First-principles data

According to r²SCAN+rVV10, a bilayer of α-In2Se3-type In2S3 (fourfold side down) on α-In2Se3-type In2S3 (fourfold side up) sliding from AcBbA BaAcB to AcBbA CbBaC stacking (anion positions in capital letters, lowest atomic plane first) (remark: not checked against measurements; a layer's own planes slip at some shifts, so it may keep its form only by symmetry; a change to the β form may be easier than sliding) has a sliding barrier (out of AcBbA BaAcB stacking) of 22.48 meV per unit cell, a sliding barrier per area (out of AcBbA BaAcB stacking) of 1.735 meV/Å² and a sliding barrier (out of AcBbA CbBaC stacking) of 17.20 meV per unit cell.
At the r²SCAN+rVV10 level, monolayer α-In2Se3 (tetrahedral side up) sliding over monolayer α-In2Se3 (tetrahedral side down) from the AbBcA BaCcB to the AbBcA CbAaC configuration (anion positions in capital letters, lowest atomic plane first) (remark: not checked against measurements; a layer's own planes slip at some shifts, so it may keep its form only by symmetry; a change to the β form may be easier than sliding) shows a sliding barrier of 21.91 meV per unit cell and a sliding barrier per area of 1.560 meV/Å².
At the r²SCAN+rVV10 level, a parallel bilayer of GaSe-type AlTe on InSe sliding from AbbA BccB to AbbA CaaC stacking (sites labeled bottom to top, uppercase for anions and lowercase for cations, strained to the same lattice parameter) (remark: not checked against measurements) shows a sliding barrier (out of AbbA BccB stacking) of 18.37 meV per unit cell, a sliding barrier per area (out of AbbA BccB stacking) of 1.298 meV/Å², a sliding barrier (out of AbbA CaaC stacking) of 16.25 meV per unit cell and a peak interlayer shear stress (out of AbbA BccB stacking) of 274 MPa.
At the rev-vdW-DF2 level, an antiparallel bilayer of HfS2 sliding from AbC AcB to AbC BaC stacking (under a vertical pressure of 8 GPa, sites lettered from the bottom, anions in capitals) (remark: not checked against measurements; sensitive to the choice of valence shells) shows a sliding barrier of 54.37 meV per unit cell, a sliding barrier per area of 4.798 meV/Å² and a peak interlayer shear stress of 1150 MPa.